First-principles data

Crystal	Case	Method	Remark	Bader charge of the attacked Si [e]	Bader charge of the molecule's N [e]
hydrogenated amorphous silicon carbonitride (SiCN:H) with 39% H (modelled as Si36N22C28H54)	reaction Si-CH3 + NH3 → Si-NH2 + CH4 of one molecule with one Si-CH3 bond, at one 1.86 Å bond picked for a low transition state, with the attacked Si bonded to 2 N and 2 C, and the leaving C to 3 H and 1 Si at angles of 110°, 111° and 112° to the bond, in the product	r²SCAN+rVV10	the glass is a bond-switching model	3.05	-1.62